DFT results

* ZrAgZnIn (#35): r²SCAN volume 18.8 Å³/atom
* In3GaN3Sb (Pm): GGA-PBEsol volume 18.9 Å³/atom